* Bi2Hg3S2Cl8 in C2/m: HSE06, corrected for spin-orbit coupling formation energy -0.74 eV per atom